First-principles data

According to rev-vdW-DF2, Nb1 Si4 W1 (C2/m, No. 12) (remark: doubtful: it includes the strain energy of another functional's geometry) has a formation energy of -0.35 eV per atom.

According to DFT-LDA, Cl8 Mn1 Na6 (Fm-3m, No. 225) has a total magnetic moment per atom of 0.33 Bohr magnetons per atom.

At the HSE level, a Ruddlesden-Popper rubidium tetrachlorocadmate(100) slab (13.0 Å film) shows a calculated minimum vertical band gap of 4.810 eV.

According to GGA-PBE, the (010) surface of NbW2Mo3 (Cmm2) (6.8 Å film) has a workfunction of 4.70 eV.

At the PBE+D3 level, a Bi1 Na1(110) slab (P4/mmm, No. 123) (4.8 Å film) shows a density of electronic states g(E) within roughly 0.2 eV on either side of the Fermi level of 0.377 states/eV per atom.

According to PET-OMat-S (machine-learned potential), C1 Mn1 S1 V1 (P3m1, No. 156) has a formation energy of -0.30 eV per atom.

According to GGA-PBE, Nb4W8TaMo (Amm2) has a density of electronic states g(E) within roughly 0.4 eV on either side of the Fermi level of 0.516 states/eV per atom and a mixing energy relative to Nb2W4Mo and Nb2W4Ta in the Fmm2 structure of -17.88 meV/atom.

According to r2SCAN+rVV10, Ge1 N4 Si2 (R3m, No. 160) (remark: doubtful: it includes the strain energy of another functional's geometry) has a formation energy of -0.83 eV per atom.

At the GGA-PBEsol level, titanium on the zirconium site (TiZr) in C1 W1 Zr1 (P3m1, No. 156) (1 in 9) shows a density of electronic states g(E) within roughly 0.4 eV on either side of the Fermi level of 0.568 states/eV per atom.

At the GGA-PBE level, ordered Ga0.75Al0.25As (Amm2, No. 38) shows an a-axis lattice constant of 4.066 angstrom, a lattice parameter b of 8.123 angstrom and a lattice parameter c of 11.47 angstrom.

According to GGA-PBEsol, a Rh3 Te2(100) slab (Cmcm, No. 63) (7.4 Å film) has a surface energy of 0.96 J/m2.

According to r²SCAN, an As1 Hg2 I1(11-20) slab (R3m, No. 160) (4.4 Å film) has a calculated band gap of 2.39 eV.

At the GGA-PBEsol level, GST225 (Ge2Sb2Te5) (Cm, No. 8) shows a smallest interatomic separation of 2.739 angstrom.

At the HSE level, a two-dimensional crystal of ordered W0.5Mo0.5Se2 (Pmmn, No. 59) (1 layer) shows an ionisation energy of 5.59 eV.

According to PBE+D3(BJ), the (100) surface of Ga2AlAsSb2 (I-4m2) (5.3 Å film) has a density of electronic states g(E) within roughly 0.2 eV on either side of the Fermi level of 0.324 states/eV per atom.

At the MACE-MPA-0 (machine-learned potential) level, the neutral scandium vacancy (VSc) (site 3 of 3) in ordered YSc1.5In0.5N3 (Pm, No. 6) (36-atom cell, from the pure elements) shows a defect formation energy of 7.60 eV.

At the PW91 level, a sheet of SnCrTe3 shows a largest local spin magnetic moment μ_spin of 3.444 μB.

At the revPBE level, Be1 Os2 Si1 (Fm-3m, No. 225) shows a calculated band gap of 0.00 eV.

At the r2SCAN+D3(BJ) level, the (11-20) surface of LiCuClBr (P3m1) (11.6 Å film) (remark: doubtful: it includes the strain energy of another functional's geometry) shows a surface energy of 0.19 J/m2.

At the DFT-LDA level, a Ni1 Si4 Ti1(11-20) slab (R-3m, No. 166) (9.1 Å film) shows a workfunction of 4.78 eV.

At the GGA-PBE level, an Al2 Cu1(110) slab (Immm, No. 71) (4.5 Å film) shows a density of electronic states g(E) within roughly 0.2 eV on either side of the Fermi level of 0.522 states/eV per atom.

According to r2SCAN+rVV10, sulfur on the arsenic site (SAs) in indium monoarsenide (InAs) (I-4m2, No. 119) (under -1% of biaxial strain in the (001) plane, 25% S) has a calculated E_LUMO − E_HOMO of 0.000 eV.

According to GGA-PBEsol, a neutral N vacancy (site 4 of 4) in Ge3Si3N8 (C2) (28-atom cell) (remark: doubtful: the moment doesn't fit the electron count, so bands are partly filled on this k-mesh) has a net spin magnetisation per cell of 0.772 μB and a largest local spin magnetic moment μ_spin of 0.097 μB.

At the GGA-PBEsol level, ordered Al0.25In0.75As0.5Sb0.5 (Fmm2, No. 42) shows an average bond length from Al to its 4 closest atoms of 2.571 angstrom.

According to GGA-PBEsol, a Ti2AlN MAX phase(11-20) slab (4.4 Å film) has a workfunction of 3.71 eV.

In experiments on Si3N4 (phase not stated), the mean surface energy is 1.8 J/m² (clean powder). At the vdW-DF level, a beta-trisilicon tetranitride(0001) slab (7.3 Å film) (remark: doubtful: it includes the strain energy of another functional's geometry) shows a surface energy of 2.85 J/m2.

At the DFT-LDA level, the (001) surface of germanium (Ge) (P43212, No. 96) (5.3 Å film, hydrogen-capped) (remark: doubtful: it includes the strain energy of another functional's geometry) shows a surface energy referenced to the bulk and molecular H2 of 0.186 J/m2.

According to PBE+D3(BJ), a sheet of Cd2AsI (P3m1) (1 layer) has a mean nearest-neighbour distance of 2.690 angstrom, a z_max − z_min of the atomic positions of 4.125 angstrom and an a-axis lattice constant of 4.499 angstrom.

According to SCAN, neutral antisite bismuth on the aluminum sublattice in InAlAsBi (Pmm2) (supercell size: 32 atoms, reference: pure elements) (remark: doubtful: it includes the strain energy of another functional's geometry) has a defect formation energy of 1.39 eV.

According to DFT-LDA, the (11-20) surface of AlBAs2 (R3m) (12.8 Å film) has an ionisation energy of 4.91 eV.

According to GGA-PBE, Se3 Te5 (Pm-3m, No. 221) has a calculated band gap of 0.00 eV.

According to rev-vdW-DF2, Bi substituting for Te in 2H-WTe2 (P63/mmc) (1 in 16) has an a-axis lattice constant of 3.527 angstrom, an average of the 3 shortest interatomic distances from the doping site of 2.882 angstrom and a relative variation of the volume per atom of -0.027 %.